Computed values

transition-state theory on r2SCAN+rVV10 run on a single Co adatom on monolayer 1T-ZrS2 (remark: this method missed its lab check on barriers; may depend on the cell and k-mesh; assumes that the spin changes freely along the path) finished: rate per path of hopping in the easiest direction (25 °C) = 0.0099 s⁻¹, rate per path of hopping in the easiest direction (100 °C) = 9.0 s⁻¹, rate per path of hopping in the easiest direction (250 °C) = 21000 s⁻¹, rate per path of hopping in the easiest direction (400 °C) = 1.6e+06 s⁻¹
transition-state theory on r2SCAN+rVV10 run on single Hf adatom on the Cu(110) surface (remark: this method missed its lab check on barriers; the adatom is metastable, as it's lower once it enters or rearranges the surface; the adatom is partly embedded, or the surface buckles under it; the prefactor is assumed, and may be tenfold off) finished: rate per path of hopping in the easiest direction (25 °C) = 1e+09 s⁻¹, rate per path of hopping in the easiest direction (100 °C) = 4.8e+09 s⁻¹, rate per path of hopping in the easiest direction (250 °C) = 2.9e+10 s⁻¹, rate per path of hopping in the easiest direction (400 °C) = 7.8e+10 s⁻¹
transition-state theory on rev-vdW-DF2 run on a single Bi adatom on bare RuAl(110) (remark: the same calculation in r2SCAN+rVV10 missed its lab check on barriers) finished: rate per path of hopping in the easiest direction (25 °C) = 1900 s⁻¹, rate per path of hopping in the easiest direction (100 °C) = 120000 s⁻¹, rate per path of hopping in the easiest direction (250 °C) = 1.3e+07 s⁻¹, rate per path of hopping in the easiest direction (400 °C) = 1.7e+08 s⁻¹
transition-state theory on rev-vdW-DF2 with r2SCAN+rVV10's prefactor run on lone Ir adatom on biaxially stretched graphene (3% tensile strain) (remark: the same calculation in r2SCAN+rVV10 missed its lab check on barriers; only a scale, as the barrier is under 3 kT) finished: rate per path of hopping in the easiest direction (25 °C) = 1.1e+12 s⁻¹, rate per path of hopping in the easiest direction (100 °C) = 1.1e+12 s⁻¹, rate per path of hopping in the easiest direction (250 °C) = 1.1e+12 s⁻¹, rate per path of hopping in the easiest direction (400 °C) = 1.1e+12 s⁻¹
transition-state theory on r2SCAN+rVV10 run on single Pt adatom on the Au(111) surface (remark: this method missed its lab check on barriers) finished: rate per path of hopping in the easiest direction (25 °C) = 3.3e+09 s⁻¹, rate per path of hopping in the easiest direction (100 °C) = 1.2e+10 s⁻¹, rate per path of hopping in the easiest direction (250 °C) = 5.5e+10 s⁻¹
transition-state theory on RPBE with r2SCAN+rVV10's prefactor run on single Pd adatom on the Ta(100) surface (remark: the same calculation in r2SCAN+rVV10 missed its lab check on barriers) finished: rate per path of hopping in the easiest direction (25 °C) = 3.7e-05 s⁻¹, rate per path of hopping in the easiest direction (100 °C) = 0.089 s⁻¹, rate per path of hopping in the easiest direction (250 °C) = 640 s⁻¹, rate per path of hopping in the easiest direction (400 °C) = 87000 s⁻¹
transition-state theory on RPBE with r2SCAN+rVV10's prefactor run on adsorbed Pb monomer on TiN(111) with a full NH overlayer that continues the N sublattice (remark: the same calculation in r2SCAN+rVV10 missed its lab check on barriers; an idealized termination) finished: rate per path of hopping in the easiest direction (25 °C) = 1.4e+07 s⁻¹, rate per path of hopping in the easiest direction (100 °C) = 1.7e+08 s⁻¹, rate per path of hopping in the easiest direction (250 °C) = 3.1e+09 s⁻¹, rate per path of hopping in the easiest direction (400 °C) = 1.6e+10 s⁻¹
transition-state theory on RPBE with PBEsol's prefactor run on one Ni adatom on the Rh(111) surface biaxially compressed by 1.5% (remark: not checked against measurements; functionals disagree on its spin) finished: rate per path of hopping in the easiest direction (25 °C) = 9.3e+09 s⁻¹, rate per path of hopping in the easiest direction (100 °C) = 2.8e+10 s⁻¹, rate per path of hopping in the easiest direction (250 °C) = 1e+11 s⁻¹